formula; space group; case; method; remark; result
orthorhombic TiGeSi2O8; #71; +1.6% biaxial strain in the (001) plane; rigid-ion Morse (force field); -; "elastic strain energy 9.437 meV atom⁻¹; mean in-plane stress (negative in compression) 10.06 GPa"
orthorhombic Ga4AlP4As; #44; +0.8% biaxial strain in the (010) plane; PBEsol; -; "elastic strain energy 1.439 meV atom⁻¹; mean in-plane stress (negative in compression) 1.384 GPa"
rhombohedral InGa3P3Sb; #160; +0.5% biaxial strain in the (0001) plane; r2SCAN; -; "elastic strain energy 0.564 meV atom⁻¹; mean in-plane stress (negative in compression) 0.758 GPa"
monoclinic WO3; #14; -2% uniaxial strain along [100]; r²SCAN+rVV10; -; "elastic strain energy -0.767 meV atom⁻¹; uniaxial normal stress (compression negative) -3.231 GPa"
SrMn2Sb2; P-3m1; -1% biaxial strain in the (0001) plane; SevenNet-l3i5 (machine-learned potential); not the ground state; "elastic strain energy 0.928 meV atom⁻¹; mean in-plane stress (negative in compression) -0.517 GPa"
cubic NaAg3ZrSe4; #215; +2% biaxial strain in the (111) plane; PET-OMAD-S (machine-learned potential); -; "elastic strain energy 1.876 meV atom⁻¹; mean in-plane stress (negative in compression) 0.548 GPa"
orthorhombic MgZnTe2; #26; +2.4% biaxial strain in the (100) plane; OFR2; -; "elastic strain energy 8.213 meV atom⁻¹; mean in-plane stress (negative in compression) 1.925 GPa"
monoclinic ZrTiTe4; #10; -2% uniaxial strain along [001]; HSE06+D3(BJ); -; "elastic strain energy 3.130 meV atom⁻¹; uniaxial normal stress (compression negative) -1.912 GPa"
monoclinic Cu2HgTiSSe3; #8; +1.5% shear strain between [001] and [010]; r²SCAN+SOC; -; "elastic strain energy 0.268 meV atom⁻¹; tangential stress 0.255 GPa"
tetragonal K3InI4; #139; +2% uniaxial strain along [100]; PBEsol; -; "elastic strain energy 1.566 meV atom⁻¹; uniaxial normal stress (compression negative) 0.570 GPa"
NiO2F2; P-1; +2.4% uniaxial strain along [010]; rVV10; -; "elastic strain energy 1.444 meV atom⁻¹; uniaxial normal stress (compression negative) 1.701 GPa"
hexagonal Gd2O3; P-3m1; -1.2% biaxial strain in the (10-10) plane; PET-OMat-S (machine-learned potential); -; "elastic strain energy 1.370 meV atom⁻¹; mean in-plane stress (negative in compression) -1.283 GPa"
tetragonal CdZn2STe2; #119; +3% uniaxial strain along [001], other dimensions held; Stillinger-Weber (force field); -; "elastic strain energy 6.314 meV atom⁻¹; uniaxial normal stress (compression negative) 2.459 GPa"
tetragonal VAu4; #139; -3% biaxial strain in the (001) plane; LDA; doubtful; elastic strain energy 12.81 meV atom⁻¹
trigonal InGaBP3; #156; -0.5% biaxial strain in the (0001) plane; MACE-MPA-0 (machine-learned potential); -; "elastic strain energy 0.401 meV atom⁻¹; mean in-plane stress (negative in compression) -0.649 GPa"
monoclinic Sr2AuBiO6; #12; +0.8% biaxial strain in the (010) plane; MACE-MPA-0+D3(BJ) (machine-learned potential); -; "elastic strain energy 0.844 meV atom⁻¹; mean in-plane stress (negative in compression) 1.089 GPa"